DFT results

Crystal, Symmetry, System, Method, Remark, Result, experimental value
orthorhombic ordered Mo0.5W0.5, "Cmmm, orthorhombic", -, GGA-PBEsol, -, density of states within about 0.2 eV of the Fermi energy 0.534 states/eV per atom; ⟨vF⟩ 7.762 10⁵ m/s, -
LiPdGa2, Fm-3m, -, GGA-PBEsol, -, density of states within about 0.2 eV of the Fermi energy 0.230 states/eV per atom; ⟨vF⟩ 10.54 10⁵ m/s, -
orthorhombic VTiO4, "Cmmm, orthorhombic", -, GGA-PBEsol, -, density of states within about 0.2 eV of the Fermi energy 0.483 states/eV per atom; electron spin polarization in an energy window around EF 98.73 %; maximum site-projected spin moment 0.938 Bohr magnetons, -
cubic CoFe7, "Im-3m, cubic", -, LAK, -, density of states within about 0.2 eV of the Fermi energy 0.710 states/eV per atom; electron spin polarization in an energy window around EF -69.67 %; maximum site-projected spin moment 2.942 Bohr magnetons, -
hexagonal TaWO4, "P-6m2, hexagonal", -, r²SCAN, -, density of states within about 0.2 eV of the Fermi energy 0.489 states/eV per atom, -
HfWCN, P3m1, on the lattice of HfNbCN, LAK, -, density of states within about 0.2 eV of the Fermi energy 0.480 states/eV per atom; ⟨vF⟩ 4.220 10⁵ m/s, -
orthorhombic NbRuO4, "Cmmm, orthorhombic", +2.4% biaxial strain in the (001) plane, LDA, -, density of states within about 0.2 eV of the Fermi energy 0.587 states/eV per atom; electron spin polarization in an energy window around EF -28.09 %; maximum site-projected spin moment 0.693 Bohr magnetons, -
trigonal VTaN2, "P3m1, trigonal", at 4.5 GPa, PW91, -, density of states within about 0.2 eV of the Fermi energy 0.395 states/eV per atom; ⟨vF⟩ 2.627 10⁵ m/s, -
orthorhombic Sn2Ag3Cu3, "Pmm2, orthorhombic", -, LDA, -, density of states within about 0.2 eV of the Fermi energy 0.266 states/eV per atom, -
Nb2W3C2N3, P-6m2, -, GGA-PBEsol, -, density of states within about 0.2 eV of the Fermi energy 0.261 states/eV per atom, -
hexagonal PbCuZr, "P63/mmc, hexagonal", "+2.4% biaxial strain in the (0001) plane, other dimensions held", GGA-PBE, -, density of states within about 0.2 eV of the Fermi energy 0.425 states/eV per atom; strain energy per atom 15.03 meV atom⁻¹; half-trace of the in-plane stress tensor (compression negative) 5.014 GPa, -
trigonal Ti2HfCN2, "P3m1, trigonal", -, GGA-PBEsol, -, density of states within about 0.2 eV of the Fermi energy 0.351 states/eV per atom, -
trigonal TaHfCN, "P3m1, trigonal", -, r²SCAN, -, density of states within about 0.2 eV of the Fermi energy 0.618 states/eV per atom; ⟨vF⟩ 3.279 10⁵ m/s, -
monoclinic ordered W0.25Mo0.75, "P2/m, monoclinic", -, GGA-PBE, -, density of states within about 0.2 eV of the Fermi energy 0.579 states/eV per atom, -
tetragonal ordered GaTe0.6S0.4, "I4/mmm, tetragonal", at 1 GPa, LDA, -, density of states within about 0.2 eV of the Fermi energy 0.339 states/eV per atom, -
monoclinic NiFe3P4, "Pm, monoclinic", +1.5% uniaxial strain along [100], GGA-PBEsol, -, "density of states within about 0.2 eV of the Fermi energy 0.422 states/eV per atom; strain energy per atom 2.816 meV atom⁻¹; uniaxial stress (+ tensile, − compressive) 5.443 GPa", -
Mn2Te3, R-3, -, LDA (VWN), -, density of states within about 0.2 eV of the Fermi energy 0.833 states/eV per atom; maximum site-projected spin moment 2.335 Bohr magnetons, -
trigonal NbSnTiS6, "P3m1, trigonal", -, LDA, -, density of states within about 0.2 eV of the Fermi energy 0.304 states/eV per atom, -
rock-salt ZrN, Fm-3m, -1.2% biaxial strain in the (001) plane, WC, -, density of states within about 0.2 eV of the Fermi energy 0.329 states/eV per atom; ⟨vF⟩ 10.16 10⁵ m/s, -
orthorhombic NbTaCN, "Pmm2, orthorhombic", -, GGA-PBEsol, -, density of states within about 0.2 eV of the Fermi energy 0.527 states/eV per atom, -
TaWC, P3m1, -, GGA-PBEsol, -, density of states within about 0.2 eV of the Fermi energy 0.325 states/eV per atom; ⟨vF⟩ 6.763 10⁵ m/s; modulus of rigidity (Hill average) 174.7 GPa; polycrystalline Young's modulus (Hill) 439.3 GPa; elastic modulus C11 544.9 GPa; elastic modulus C12 147.7 GPa, -
IrNi3GeSi3, Pm, -, SCAN, -, density of states within about 0.2 eV of the Fermi energy 0.255 states/eV per atom, -
tetragonal BiInPt2Y, "P4/nmm, tetragonal", -, GGA-PBEsol, -, density of states within about 0.2 eV of the Fermi energy 0.567 states/eV per atom, -
rhombohedral FeNi, "R-3m, rhombohedral", -, GGA-PBE, -, density of states within about 0.2 eV of the Fermi energy 0.898 states/eV per atom; ⟨vF⟩ 3.466 10⁵ m/s; electron spin polarization in an energy window around EF -46.27 %; maximum site-projected spin moment 2.421 Bohr magnetons, "Fe0.5Ni0.5 (alloy, Fm-3m): ordered moment 2.6 μB (for Fe, neutron diffraction and magnetometry)"
cubic AuMgF3, "Pm-3m, cubic", -, WC, -, density of states within about 0.2 eV of the Fermi energy 0.579 states/eV per atom; modulus of rigidity (Hill average) 36.26 GPa; polycrystalline Young's modulus (Hill) 96.30 GPa; elastic modulus C11 155.9 GPa; elastic modulus C12 61.94 GPa; elastic modulus C44 30.46 GPa, -
In, Im-3m, -, r²SCAN, -, density of states within about 0.2 eV of the Fermi energy 0.455 states/eV per atom; ⟨vF⟩ 15.49 10⁵ m/s, -
hexagonal ZnAg, "P-6m2, hexagonal", -, GGA-PBEsol, -, density of states within about 0.2 eV of the Fermi energy 0.302 states/eV per atom; ⟨vF⟩ 11.62 10⁵ m/s; modulus of rigidity (Hill average) 35.58 GPa; polycrystalline Young's modulus (Hill) 96.25 GPa; energy relative to the CsCl-type phase 11.51 meV atom⁻¹; polycrystalline Poisson's ratio ν (Hill average) 0.353, -
rhombohedral ordered CdS0.5Se0.5, "R-3m, rhombohedral", "+1.6% biaxial strain in the (0001) plane, other dimensions held", GGA-PBE, "doubtful: the average over energy may be far from the value at the Fermi level itself, and can even change the other way", density of states within about 0.2 eV of the Fermi energy 0.115 states/eV per atom, -
monoclinic Pt2Co3, "C2/m, monoclinic", -, r2SCAN+rVV10, -, density of states within about 0.2 eV of the Fermi energy 0.708 states/eV per atom; electron spin polarization in an energy window around EF -59.57 %; maximum site-projected spin moment 2.038 Bohr magnetons, -
PtReSe4, P2/m, -, rev-vdW-DF2, -, density of states within about 0.2 eV of the Fermi energy 0.598 states/eV per atom, -
hexagonal PtSi, "P63mc, hexagonal", -, r²SCAN, -, density of states within about 0.2 eV of the Fermi energy 0.309 states/eV per atom; ΔE relative to Pnma 274.5 meV atom⁻¹, -
CuBiS2, P4/mmm, -, GGA-PBE, -, density of states within about 0.2 eV of the Fermi energy 0.340 states/eV per atom; ⟨vF⟩ 3.190 10⁵ m/s, -